Calculated properties

PBEsol ΔSCF on HSE06 geometries gives an O atom (bonded to 4 Al at 1.84 to 1.90 Å; 4.4 Å from the defect's centre; 3.5 Å into the amorphous Al2O3 from the interface) at an O vacancy (charge +2; 5.1 Å into the amorphous Al2O3 from the interface) in a stack of amorphous Al₂O₃ with an amorphous HfO₂ overlayer (remark: atoms' shifts narrowly missed their lab check; one small model of the interface; includes a wider rearrangement of the stack) an O 1s chemical shift relative to the same atom in the absence of the defect of 1.99 eV, an O 1s binding-energy shift excluding final-state screening, vs. the same atom with no defect of 2.07 eV and a ΔE_B^final(O 1s), screening term only, vs. the same atom without the defect of -0.08 eV. r2SCAN predicts that a Ga atom (bonded to 4 O; to 5 O without the defect; 2.96 Å from the defect) at an O vacancy holding two H (charge +2; as one H on metal and a hydroxyl; the missing O was bonded to 2 In and 2 Ga; nearest metals Ga at 2.0 Å, In at 2.3 Å, Ga at 2.3 Å, In at 3.0 Å and In at 3.3 Å) in amorphous ternary oxide containing indium and gallium in a mole ratio of 1 to 1 (remark: not checked against measurements; a learned potential made the glass; without the cell's charged background, about 0.2 eV higher per unit of positive charge; with the core hole its sign may differ) has a Ga 1s binding energy shift in the initial-state approximation, relative to the Ga mean in the pristine film of -0.12 eV and a Ga 1s binding energy shift in the initial-state approximation, relative to the same atom without the defect of 0.18 eV. RPBE ΔSCF on r²SCAN+rVV10 geometries gives a Cl atom (bonded to 3 W of the surface; one of 2 alike) of the adsorbed product of the step WCl4* → WCl3* + Cl* (earlier: WCl5 dissociates at its bond to Cl) on bare W(110) (coverage 0.88 per nm²) (remark: not checked against measurements; the product may have lower forms) a Cl 2p3/2 BE shift (after adding the work function of the surface without adsorbates, reference: Cl attached to H in HCl vapor) of -3.09 eV. HSE06 predicts that interstitial H in BN (space group F-43m) (net spin 1 μB at charge 0 and 0 μB at charge -1, in a metastable form at charge -1) (remark: such barriers missed their lab check, and real ones can be far lower) has a classical electron capture barrier at charge 0 from the configuration coordinate diagram of 0.04 eV and a Marcus activation energy for electron capture by the defect in charge state 0 of 0.04 eV. LAK on r²SCAN geometries predicts that an O atom (bonded to 3 Ga; 3.73 Å from the defect) at an O vacancy with one H 2.2 Å away (charge -1; as H on metal; the missing O was bonded to 3 Ga; the metals nearest to the vacant site are Ga at 1.5 Å, Ga at 1.6 Å, Ga at 2.2 Å, In at 3.2 Å and Ga at 3.4 Å) in amorphous In-Ga oxide (In:Ga = 1:5) (remark: such values missed their lab check; a learned potential made the glass; metals trap two of the electrons, and in HSE06 such forms are almost never as stable as charge +1) has a C_Q(¹⁷O) of -3.73 MHz. ωB97M-V/SMD//B3LYP-D4 gives the aqueous cleavage of the Si-O bond of Si(C2H5)(CH3)2-OSiH3 (a cluster model of a silylated oxide or low-k film) by HF with H3O⁺ (3 further explicit waters, etchant at 1 mol/L, its parts already together, direct path with no adduct) (remark: this method missed its lab check) an effective activation Gibbs energy at 25 °C (maximum rise above the lowest preceding minimum, reactants included) of 79.4 kJ/mol and a per-bond log10 TST rate (rate in s⁻¹) for 1 M preassociated etchant at T = 25 °C of -1.1. r2SCAN predicts that Ta at the coincidence interface of Cu(111) with Ta-terminated trigonal Ta2N(0001) (solute at an Cu site, 3.1 Å from the interface plane, 0.72 nm² of interface per solute atom, matching 13:9 surface unit cells, rotated 13.9°, Ta₂N at -1.2% and -1.2% strain) (remark: not checked against measurements; an idealized interface, with no sites tried inside the Ta2N) has a ΔE_seg (bulk Cu substitutional reference, negative = exothermic segregation) of -0.39 eV. HSE06 ΔSCF on r²SCAN+rVV10 geometries gives an O atom (bonded to P, and to Al of the surface) of intact adsorbed BuPO3H2 on amorphous Al₂O₃ with 7.2 OH groups/nm² (0.45 nm⁻² coverage) (remark: not checked against measurements; one small patch, and a learned potential made the glass; the surface is metastable, as it has a lower form) a core-level O 1s binding-energy shift (relative to O bonded to P in gaseous BuPO3H2) of 0.61 eV. HSE06 ΔSCF on r²SCAN geometries predicts that an In atom (with a share of the trapped electrons; neighbours O at 2.12, 2.23, 2.36 and 2.39 Å; nearest metal Zn at 2.63 Å; 1.79 Å from the defect) at an O vacancy with one H 4.1 Å away (charge -1; as H on metal; the missing O was bonded to 2 In and 2 Zn; the metals nearest to the vacant site are Zn at 1.6 Å, In at 1.8 Å, In at 2.5 Å, In at 3.1 Å and Zn at 3.3 Å) in amorphous In-Zn oxide (In:Zn = 1:1) (remark: not checked against measurements; a learned potential made the glass; metals trap two of the electrons, and in HSE06 such forms are almost never as stable as charge +1; without the cell's charged background, about 0.2 eV higher per unit of positive charge) has a ΔBE(In 3d) relative to the In mean in the defect-free film of -0.11 eV. PBEsol gives the band of the O-H stretch of weakly hydrogen-bonded OH bonded to Si (3 modes per cell) at the reacting site after the step O-MoCl4* + BEt3 → O-MoEtCl3* + BEt2Cl (earlier: MoCl5 binds at O-H and loses Cl as HCl) on α-cristobalite SiO₂(101) surface with 4.9 single silanol groups per nm² (slab model with a cell area of 1.6 nm²) (remark: such values missed their lab check in r2SCAN+rVV10; the product may have lower forms) an intensity-weighted band center in the harmonic approximation of 3550 cm⁻¹. LDA predicts that Cd-doped wurtzite ZnS with Cd on 8.33% of cation sites (stress-free, single Zn₄₄Cd₄S₄₈ special quasirandom structure, lowest-barrier path found without constraints for polarization reversal in 48 formula units) (remark: not checked against measurements) has a polarization switching barrier of 86.0 meV per formula unit. HSE06 gives a nearest-neighbor N_O–B_Mg pair in rock-salt MgO (charge +1, spin 1/2, about Cs symmetry, nucleus: O with 6 Mg at 2.08 to 2.18 Å, 2.93 Å from the atom with the most spin, mean of 2 alike) (remark: this charge is never the stable one) a N_p↑ − N_p↓ in the atom's PAW sphere of 0.040 electrons. rev-vdW-DF2//r²SCAN+rVV10 gives HBr/InAs(110), clean surface (molecularly adsorbed at 0.64 per nm²) (remark: the same calculation in r2SCAN+rVV10 missed its lab check; at best metastable, as a reacted form is lower in r2SCAN+rVV10) an adsorbate binding energy E_b (more negative = stronger binding) of -0.31 eV. TASK on r²SCAN geometries predicts that F-43m InP with [Hg_In] = 1.2×10²¹ cm⁻³ (6.25% of In sites) (non-SOC calculation, ordered array of charge-neutral dopants, undoped r2SCAN+rVV10 cell parameters) (remark: the same calculation in HSE06 missed its lab check) has a computed energy gap change due to doping, between the band edges of host character of -0.151 eV. optB88-vdW on rev-vdW-DF2 geometries predicts that an ordered monolayer of the thiol C11H22S (R-SH → RS* + ½ H2, R = undec-10-enyl) on unmodified copper (100) (5.26 molecules/nm², 2 per cell) (remark: this kind of calculation missed its lab check; without the metal adatoms that real thiolates bind; such changes were mostly too negative; noisy by about 0.05 eV) has a ΔWF upon coating of -1.44 eV. HSE06 ΔSCF gives a Hf atom (bonded to 6 O at 2.02 to 2.23 Å; 5.7 Å from the defect's centre; 4.8 Å into the amorphous Hf0.5Zr0.5O2 from the SiO2/Hf0.5Zr0.5O2 interface nearest the channel's upper face) at interstitial H (charge +1; 1.4 Å into the amorphous Hf0.5Zr0.5O2 from the SiO2/Hf0.5Zr0.5O2 interface nearest the channel's lower face) in a stack of Hf₀.₅Zr₀.₅O₂/SiO₂/Si(001) (remark: atoms' shifts narrowly missed their lab check; one small model of the interface; a final state kept from drawing electrons into an empty level; the frozen core made Hf's shifts 21% too large in test molecules) a Hf 4f XPS peak shift toward higher binding energy from the average position inside the amorphous Hf₀.₅Zr₀.₅O₂ before the defect is introduced of 0.24 eV.